Si vacancy (V_Si) near the SiO2/4H-SiC(1-100) interface, 4-fold C-coordinated site in 4H-SiC, 2.1 Å away from interface 2 / HISS (remark: one site in one model; the same calculation in HSE06 missed its lab check) / transition level above valence band of 4H-SiC (-2/-3) 3.65 eV
O_2Ge≡Si• near the interface of SiO2 on Ge(001), 1.1 Å into the amorphous SiO2 from interface 2, total charge 0, reaction: Si• + HCl → Si-Cl + H / HSE06 + transition-state theory with a kT/h prefactor (remark: one path at one site in one model; not checked against measurements) / log10 of the zero-point-corrected forward rate per second (at 125 °C) 9.1 / log10 of the zero-point-corrected forward rate per second (at 400 °C) 10.9
alpha-Al2O3 (space group R-3c), Cl on O's site next to Hf on Al's site, charge +1, spin 1/2, about C1 symmetry, nucleus: Al with 6 O at 1.81 to 1.99 Å, 3.19 Å from the atom with the most spin / PBEsol on HSE06 geometries (remark: the isotropic part lacks core polarization) / isotropic ²⁷Al hyperfine coupling a 15.6 MHz / axial ²⁷Al hyperfine coupling b (A∥ = a + 2b) 0.73 MHz
acid hydrolysis of the Si–N bond in the silicon nitride cluster model SiF3-NHSiF3 by H3O⁺ in aqueous solution, associative attack at 1 molar etchant, with 3 more water molecules included explicitly / r2SCAN-D4/SMD//B3LYP-D4 (remark: this method missed its lab check; probably too high, as the hydronium must stay beside the bond; ωB97M-V's Si-N barriers are far below those from measured etch rates) / Gibbs energy barrier at 25 °C (largest rise from the reactants or any minimum reached first) 41.6 kJ/mol / log10 of the Eyring rate per bond in s⁻¹ (25 °C, 1 mol/L of etchant) 5.5